Calculated properties

PBEsol predicts that NbTaSi₂C₄ (space group P3m1) (2 + 2 superlattice) has a theoretical density of 6.441 g/cm^3, a mean nearest-neighbour (NN) spacing of 1.956 Å, a lattice constant a of 3.204 Å, a c-axis lattice parameter of 21.93 Å, a Ta–neighbour distance averaged over the 4 closest atoms of 2.072 Å and a Nb–neighbour distance averaged over the 4 closest atoms of 2.071 Å.
PBE gives hcp cobalt metal a magnetization M of 1.6 Bohr magnetons per atom. Experiment gives it a saturation moment per atom of 1.7 μB (0 K).
GFN1-xTB (tight binding) gives SnGeSi₄ (space group Pmma) (2 + 2 superlattice) a Hill-averaged shear modulus G_H of 32.66 GPa, an isotropic Young's modulus in the Voigt–Reuss–Hill (VRH) scheme of 85.97 GPa, a ν_VRH of 0.316, a Vickers hardness (empirical model) of 4.931 GPa, a speed of sound (longitudinal, polycrystalline) of 5.866 km s⁻¹ and a v_t (polycrystal) of 3.042 km s⁻¹.
PBEsol gives Ru₂TaSc (space group Fm-3m) an average volume per atom of 16 Å³/atom.
r2SCAN predicts that ZrHfH₄ (space group R-3m) has a lattice constant a of 3.291 Å, a c-axis lattice parameter of 17.14 Å, a theoretical density of 8.480 g/cm^3, a mean nearest-neighbour (NN) spacing of 2.045 Å and a Zr–neighbour distance averaged over the 8 closest atoms of 2.081 Å.
PBEsol gives a sheet of CoCl2 (two layers, turned 180°, Cl over a deeper Cl) (remark: doubtful: the gap is so narrow that the bands may be crossed or inverted) a calculated electronic band gap of 0.0 eV.
PET-OMat-S (machine-learned potential) predicts that PdNiCo₂Fe₂ (space group P3m1) (1 + 1 superlattice) has a Hill-averaged shear modulus G_H of 57.75 GPa, an isotropic Young's modulus in the Voigt–Reuss–Hill (VRH) scheme of 148.0 GPa, an elastic stiffness constant C11 of 222.0 GPa, an elastic stiffness constant C12 of 62.10 GPa, an elastic stiffness constant C13 of 42.14 GPa and an elastic stiffness constant C33 of 281.2 GPa.
PBEsol gives Mn2CoNiSi2 (space group P-3m1) (2 + 2 superlattice) a mean density of states in a window of roughly ±0.4 eV centred on E_F of 0.715 states/eV per atom, a spin polarization P close to the Fermi level of -16.97 % and a maximum site-projected spin moment of 2.401 μB.